DFT results

When the point defect Hᵢ⁰ in As₂LaRhRu (space group I-4m2, no. 119) (25-atom supercell, referenced to the pure elements) is calculated with PET-MAD-S 1.6 (machine-learned potential), the ΔEf is 0.4 eV.
We ran hybrid DFT (HSE06) on ordered Sn₀.₂₅Ge₀.₅Si₀.₂₅Se₀.₂₅S₁.₇₅ (space group P1, no. 1) and found that its VRH shear modulus G is 13.97 GPa, its Young's modulus (Voigt–Reuss–Hill average) is 34.11 GPa, its mixing energy relative to SnGe₂SiSe₈ and SnGe₂SiS₈ in the P2 structure is 6.590 meV atom⁻¹, its VRH Poisson's ratio is 0.221, its polycrystalline longitudinal sound velocity is 3.500 km/s and its isotropic aggregate VS is 2.095 km/s.